Calculated properties

[r²SCAN] low-density non-crystalline InGaZnO4 (mass density 4.75 g/cm³), O atom (bonded to 1 In and 3 Zn; 3.28 Å from the defect) at interstitial H (charge +1; as a hydroxyl; nearest metals In at 2.6 Å, In at 2.6 Å, Ga at 2.8 Å, Zn at 3.4 Å and In at 3.5 Å) (remark: such values missed their lab check; a learned potential made the glass): electric quadrupole coupling constant C_Q of the O-17 nucleus = 2.17 MHz, asymmetry ηQ of the quadrupole coupling tensor = 0.67
[r²SCAN] amorphous In-Ga-Zn oxide (In:Ga:Zn = 2:1:1), O atom (bonded to 2 In, 1 Ga and 1 Zn; 3.94 Å from the defect) at an O vacancy (charge 0; the missing O was bonded to 2 In and 1 Ga; nearest metals Ga at 1.6 Å, In at 1.9 Å, In at 2.6 Å, Zn at 2.7 Å and Zn at 2.9 Å) (remark: such values missed their lab check; a learned potential made the glass): electric quadrupole coupling constant C_Q of the O-17 nucleus = 2.95 MHz, asymmetry ηQ of the quadrupole coupling tensor = 0.41
[HSE06 on r2SCAN geometries] amorphous In2O3, O atom (bonded to 3 In at 2.07 to 2.17 Å), defect-free, quenched sample 1 (remark: such values missed their lab check; a learned potential made the glass): electric quadrupole coupling constant C_Q of the O-17 nucleus = 6.20 MHz